{"formula": "amorphous In-Ga-Zn oxide (In:Ga:Zn = 1:2:1)", "case": "Ga atom (bonded to 4 O; 3.65 Å from the defect) at an O vacancy (charge 0; the missing O was bonded to 1 In, 1 Ga and 1 Zn; nearest metals Ga at 1.6 Å, Zn at 1.8 Å, In at 2.5 Å, Zn at 3.2 Å and Ga at 3.3 Å)", "xc": "r2SCAN", "remark": "not checked against measurements; a learned potential made the glass; with the core hole its sign may differ", "initial-state ΔBE(Ga 1s) vs. the Ga mean in the defect-free film [eV]": -0.03, "ΔE_B(Ga 1s, initial state) with respect to the same site in the defect-free cell [eV]": 0.20}
{"formula": "amorphous indium gallium zinc oxide with an atomic ratio of In:Ga:Zn = 1:4:1", "case": "Ga atom (bonded to 4 O; 2.97 Å from the defect) at interstitial H (charge -1; as H on metal; nearest metals Ga at 1.6 Å, Zn at 2.4 Å, Ga at 2.8 Å, Zn at 2.9 Å and Ga at 3.0 Å)", "xc": "r2SCAN", "remark": "not checked against measurements; a learned potential made the glass; usually not the lowest form at this charge; without the cell's charged background, about 0.2 eV higher per unit of positive charge; with the core hole its sign may differ", "initial-state ΔBE(Ga 1s) vs. the Ga mean in the defect-free film [eV]": -0.16, "ΔE_B(Ga 1s, initial state) with respect to the same site in the defect-free cell [eV]": -0.29}
{"formula": "amorphous Ga2O3", "case": "Ga atom (bonded to 4 O; 3.37 Å from the defect) at an O vacancy (charge 0; the missing O was bonded to 3 Ga; nearest metals Ga at 1.4 Å, Ga at 1.7 Å, Ga at 2.5 Å, Ga at 3.3 Å and Ga at 3.4 Å)", "xc": "r2SCAN", "remark": "not checked against measurements; a learned potential made the glass; with the core hole its sign may differ", "initial-state ΔBE(Ga 1s) vs. the Ga mean in the defect-free film [eV]": 0.14, "ΔE_B(Ga 1s, initial state) with respect to the same site in the defect-free cell [eV]": -0.08}
{"formula": "amorphous indium gallium zinc oxide with an atomic ratio of In:Ga:Zn = 3:2:1", "case": "Ga atom (bonded to 5 O; 3.32 Å from the defect) at an O vacancy (charge +2; the missing O was bonded to 1 In, 1 Ga and 1 Zn; nearest metals Ga at 2.1 Å, Zn at 2.1 Å, In at 2.2 Å, Ga at 3.1 Å and Ga at 3.3 Å)", "xc": "r2SCAN", "remark": "not checked against measurements; a learned potential made the glass; without the cell's charged background, about 0.2 eV higher per unit of positive charge; with the core hole its sign may differ", "initial-state ΔBE(Ga 1s) vs. the Ga mean in the defect-free film [eV]": 0.29, "ΔE_B(Ga 1s, initial state) with respect to the same site in the defect-free cell [eV]": 0.23}
{"formula": "amorphous indium gallium oxide with an atomic In:Ga ratio of 1:5", "case": "Ga atom (bonded to 4 O; 3.89 Å from the defect) at an O vacancy holding two H (charge +2; as one H on metal and a hydroxyl; the missing O was bonded to 3 Ga; nearest metals Ga at 1.9 Å, Ga at 2.2 Å, Ga at 2.3 Å, In at 3.5 Å and Ga at 3.7 Å)", "xc": "r2SCAN", "remark": "not checked against measurements; a learned potential made the glass; without the cell's charged background, about 0.2 eV higher per unit of positive charge; with the core hole its sign may differ", "initial-state ΔBE(Ga 1s) vs. the Ga mean in the defect-free film [eV]": 0.33, "ΔE_B(Ga 1s, initial state) with respect to the same site in the defect-free cell [eV]": 0.04}
{"formula": "amorphous indium gallium oxide with an atomic In:Ga ratio of 1:2", "case": "Ga atom (bonded to 4 O and 1 H; to 5 O without the defect; 1.89 Å from the defect) at an O vacancy holding one H (charge +1; as H on metal; the missing O was bonded to 1 In and 2 Ga; nearest metals Ga at 1.8 Å, Ga at 1.9 Å, In at 2.1 Å, Ga at 3.0 Å and Ga at 3.3 Å)", "xc": "r2SCAN", "remark": "not checked against measurements; a learned potential made the glass; without the cell's charged background, about 0.2 eV higher per unit of positive charge; with the core hole its sign may differ", "initial-state ΔBE(Ga 1s) vs. the Ga mean in the defect-free film [eV]": 0.32, "ΔE_B(Ga 1s, initial state) with respect to the same site in the defect-free cell [eV]": 0.67}
{"formula": "amorphous gallium zinc oxide with an atomic Ga:Zn ratio of 1:1", "case": "Ga atom (bonded to 4 O; 3.29 Å from the defect) at an O vacancy holding two H (charge 0; as two H on metals; the missing O was bonded to 2 Ga and 1 Zn; nearest metals Ga at 1.7 Å, Ga at 2.9 Å, Ga at 3.1 Å, Zn at 3.6 Å and Ga at 3.7 Å)", "xc": "r2SCAN", "remark": "not checked against measurements; a learned potential made the glass; includes a lasting rearrangement of the glass; with the core hole its sign may differ", "initial-state ΔBE(Ga 1s) vs. the Ga mean in the defect-free film [eV]": -0.18, "ΔE_B(Ga 1s, initial state) with respect to the same site in the defect-free cell [eV]": -0.17}
{"formula": "amorphous indium gallium oxide with an atomic In:Ga ratio of 1:1", "case": "Ga atom (bonded to 4 O; 3.42 Å from the defect) at an O vacancy (charge +2; the missing O was bonded to 1 In and 2 Ga; nearest metals Ga at 1.8 Å, Ga at 2.3 Å, In at 2.5 Å, In at 3.1 Å and In at 3.4 Å)", "xc": "r2SCAN", "remark": "not checked against measurements; a learned potential made the glass; without the cell's charged background, about 0.2 eV higher per unit of positive charge; with the core hole its sign may differ", "initial-state ΔBE(Ga 1s) vs. the Ga mean in the defect-free film [eV]": -0.05, "ΔE_B(Ga 1s, initial state) with respect to the same site in the defect-free cell [eV]": -0.11}
{"formula": "amorphous In-Ga-Zn oxide (In:Ga:Zn = 1:3:2)", "case": "Ga atom (with a share of the trapped electrons; neighbours O at 1.87, 1.90 and 1.94 Å; nearest metal Ga at 2.66 Å; 1.6 Å from the defect) at an O vacancy (charge 0; the missing O was bonded to 2 Ga and 1 Zn; nearest metals Ga at 1.5 Å, Ga at 1.6 Å, Zn at 1.9 Å, Ga at 3.5 Å and Zn at 3.5 Å)", "xc": "r2SCAN", "remark": "not checked against measurements; a learned potential made the glass; with the core hole its sign may differ", "initial-state ΔBE(Ga 1s) vs. the Ga mean in the defect-free film [eV]": 0.72, "ΔE_B(Ga 1s, initial state) with respect to the same site in the defect-free cell [eV]": 0.31}
{"formula": "amorphous gallium zinc oxide with an atomic Ga:Zn ratio of 2:1", "case": "Ga atom (bonded to 4 O; 3.98 Å from the defect) at an O vacancy holding one H (charge -1; as H on metal; the missing O was bonded to 3 Ga; nearest metals Ga at 1.7 Å, Ga at 1.8 Å, Ga at 2.2 Å, Zn at 2.9 Å and Ga at 3.1 Å)", "xc": "r2SCAN", "remark": "not checked against measurements; a learned potential made the glass; metals trap two of the electrons; without the cell's charged background, about 0.2 eV higher per unit of positive charge; with the core hole its sign may differ", "initial-state ΔBE(Ga 1s) vs. the Ga mean in the defect-free film [eV]": -0.22, "ΔE_B(Ga 1s, initial state) with respect to the same site in the defect-free cell [eV]": -0.10}
{"formula": "low-density a-InGaZnO4 (ρ = 5.24 g/cm³)", "case": "Ga atom (bonded to 4 O; 3.49 Å from the defect) at an O vacancy holding two H (charge 0; as two H on metals; the missing O was bonded to 1 In, 1 Ga and 1 Zn; nearest metals Ga at 1.7 Å, Zn at 2.0 Å, In at 2.6 Å, Zn at 3.0 Å and In at 3.6 Å)", "xc": "r2SCAN", "remark": "not checked against measurements; a learned potential made the glass; includes a lasting rearrangement of the glass; with the core hole its sign may differ", "initial-state ΔBE(Ga 1s) vs. the Ga mean in the defect-free film [eV]": 0.09, "ΔE_B(Ga 1s, initial state) with respect to the same site in the defect-free cell [eV]": -0.03}
{"formula": "amorphous indium gallium zinc oxide with an atomic ratio of In:Ga:Zn = 5:1:3", "case": "Ga atom (bonded to 4 O; to 5 O without the defect; 3.37 Å from the defect) at interstitial H (charge -1; as a hydroxyl; nearest metals Zn at 2.3 Å, In at 2.6 Å, Ga at 2.8 Å, In at 2.9 Å and Zn at 3.0 Å)", "xc": "r2SCAN", "remark": "not checked against measurements; a learned potential made the glass; it may ionize in a larger cell; metals trap two of the electrons, and in HSE06 such forms are almost never as stable as charge +1; without the cell's charged background, about 0.2 eV higher per unit of positive charge; with the core hole its sign may differ", "initial-state ΔBE(Ga 1s) vs. the Ga mean in the defect-free film [eV]": -0.21, "ΔE_B(Ga 1s, initial state) with respect to the same site in the defect-free cell [eV]": 0.06}
{"formula": "amorphous indium gallium zinc oxide with an atomic ratio of In:Ga:Zn = 1:3:6", "case": "Ga atom (bonded to 4 O; 3.49 Å from the defect) at an O vacancy (charge 0; the missing O was bonded to 1 Ga and 3 Zn; nearest metals Zn at 1.5 Å, Ga at 1.6 Å, Zn at 2.0 Å, Zn at 2.7 Å and Zn at 3.5 Å)", "xc": "r2SCAN", "remark": "not checked against measurements; a learned potential made the glass; with the core hole its sign may differ", "initial-state ΔBE(Ga 1s) vs. the Ga mean in the defect-free film [eV]": -0.10, "ΔE_B(Ga 1s, initial state) with respect to the same site in the defect-free cell [eV]": -0.05}
{"formula": "amorphous gallium zinc oxide with an atomic Ga:Zn ratio of 1:5", "case": "Ga atom (bonded to 4 O; 2.95 Å from the defect) at an O vacancy holding one H (charge +1; as H on metal; the missing O was bonded to 4 Zn; nearest metals Zn at 1.9 Å, Zn at 2.0 Å, Zn at 2.0 Å, Zn at 2.4 Å and Zn at 3.1 Å)", "xc": "r2SCAN", "remark": "not checked against measurements; a learned potential made the glass; without the cell's charged background, about 0.2 eV higher per unit of positive charge; with the core hole its sign may differ", "initial-state ΔBE(Ga 1s) vs. the Ga mean in the defect-free film [eV]": -0.61, "ΔE_B(Ga 1s, initial state) with respect to the same site in the defect-free cell [eV]": -0.27}